{"formula": "SnPtSe4", "case": "sheet, -1.2% biaxial strain in its plane", "xc": "PET-OMat-S (machine-learned potential)", "energy relative to the unstrained cell [meV/atom]": 3.024, "mean in-plane stress, positive in tension [N/m]": -0.987}